Fm-3m Pt(111) on Fm-3m PbF2(111) by r2SCAN+rVV10 (remark: this method failed a lab check: work of separation) => W_sep 0.833 J/m2
R-3m YOF(01-12) on P-3m1 Pr2O3(0001), fit 2 by r2SCAN+rVV10 with HSE06 band edges (remark: 4f levels left out) => VBM of the film relative to the substrate 0.0316 eV, CBM of the film relative to the substrate 1.50 eV
Fm-3m K2Pt(110) on F-43m InAs(110) by r2SCAN+rVV10 with HSE06 band edges => VBM of the film relative to the substrate -0.694 eV, CBM of the film relative to the substrate 0.840 eV
Ti2Ni8IrPtAl4 (Pmmm) by DFT (r2SCAN) => ΔE_f -0.57 eV atom⁻¹
HfO2 with a Ba3Au metal gate by r2SCAN with HSE06 band edges (remark: a learned potential made the glass; doubtful) => hole barrier height 4.62 eV
tetragonal HfO2 (001) covered by fcc Ag (111) by r2SCAN+rVV10 (remark: this method failed a lab check: work of separation) => W_sep 0.680 J/m2
InGaAs (In fraction 0.4375)/In0.125Al0.875As0.6875Sb0.3125 interface (substrate: In0.875Al0.125As(001)) by HSE06 with spin–orbit coupling => CBM of the second layer relative to the first layer 0.937 eV, VBM of the first layer relative to the second layer 0.156 eV, computed band gap E_g of the first layer 0.304 eV, computed band gap E_g of the second layer 1.40 eV
Na4TeO5 (P-1) by DFT (r2SCAN) => electronic dielectric permittivity ε_el (r2SCAN meta-GGA) 2.86
AuBa on amorphous HfSiO4 by r2SCAN with HSE06 band edges (remark: a learned potential made the glass; doubtful) => hole barrier height 5.24 eV
hexagonal MoC (10-10) on a trirutile MgSb2O6 (100) substrate by r2SCAN+rVV10 with HSE06 band edges (remark: this method failed a lab check: a barrier's change between two metals on one substrate) => electron barrier height -0.0653 eV, hole barrier height 3.34 eV
fcc Au (111) on a cubic GaSb (111)B substrate, fit 2 by r2SCAN+rVV10 with HSE06 band edges (remark: this method failed a lab check: a barrier's change between two metals on one substrate) => electron barrier height 0.613 eV, hole barrier height 0.00168 eV [experiment: Au on GaSb: Schottky barrier for electrons 0.6 eV (298 K, vacuum-cleaved surface, photoresponse), Schottky barrier for holes 0.07 eV (Fermi level above valence maximum at interface, from Schottky barrier data)]
TaN on a CdSe (000-1) substrate by r2SCAN with HSE06 band edges (remark: this method failed a lab check: a barrier's change between two contacts on one III–V crystal; this method failed a lab check: a barrier's change between two nitrides or other such compounds on Si or Ge) => electron barrier height -0.111 eV, hole barrier height 1.53 eV